Calculated properties

Cu2Ca3O4Cl2 (I4/mmm, #139), +1% biaxial strain in the (001) plane by PBE → out-of-plane strain ε⊥ for the (001) orientation -1.581 %
Ga2PSb (P3m1, #156) by PBEsol+D3(BJ) → mean density of states in a window of roughly ±0.2 eV centred on EF 0.060 states/eV per atom